DFT results

wurtzite GaN, Ca substitutional on Ga adjacent to a Mn substitutional on Ga, charge -1, spin 2, about Cs symmetry, nucleus: Mn with 4 N at 1.87 to 2.04 Å, part of the defect and with the most spin / HSE06 (remark: transition-metal guests' couplings missed their lab check; the orbital term is left out, and may be large) / principal ⁵⁵Mn hyperfine value (smallest in size) -58.5 MHz / principal ⁵⁵Mn hyperfine value (middle in size) -97.8 MHz / principal ⁵⁵Mn hyperfine value (largest in size) -136 MHz / core-polarization part of the isotropic ⁵⁵Mn hyperfine coupling -234 MHz